Simulation summary

Formula & Space group & System & Theory & Remark & Result \\
\hline
Cs2Sn2Cl5I & Amm2 & O substituting for Cl (site 1 of 3), 1 in 20 & r2SCAN & - & theoretical widest gap in the density of states around E$_F$ 1.363 eV; theoretical energy separation between the highest filled and lowest empty states 0.000 eV \\
Rb$_2$HfF$_6$ & P-3m1, trigonal & Na replacing Rb, site fraction 1/6 & WC & doubtful: it includes the strain energy of another functional's geometry & substitutional energy 0.63 eV \\
Sc$_5$ZrP$_6$(010) & C2/m, monoclinic & t$_{film}$ = 5.6 Å & PBEsol & - & E$_{vac}$ − E$_F$ 4.02 eV \\
Mg$_6$YTi & P4/mmm, tetragonal & neutral Ti antisite on the Y site, 32-atom supercell, referenced to the pure elements & SOGGA & doubtful: it includes the strain energy of another functional's geometry & formation energy 1.08 eV \\
Ta$_2$NbMoSe$_8$ & P-6m2, hexagonal & Sb replacing Nb, site fraction 1/4 & optB86b-vdW & doubtful: the cells may differ in a second way, such as a distortion that only some of them made, so their differences needn't come from the stated change & DOS within ~0.4 eV of E$_F$ 0.493 states/eV per atom \\
Zr$_2$TiN(010) & Immm, orthorhombic & t$_{film}$ = 8.1 Å & PBEsol & - & surface energy per unit area 1.98 J/m2 \\
TiSn2S6 & P-31m & - & LDA & doubtful: it relaxed to a cell whose proportions differ from the given one's by over 8% & E$_f$ -0.82 eV/atom \\
stannite Cu$_2$CdSiTe$_4$(100) & I-42m, tetragonal & t$_{film}$ = 12.2 Å & LDA & - & theoretical minimum direct band gap 0.692 eV \\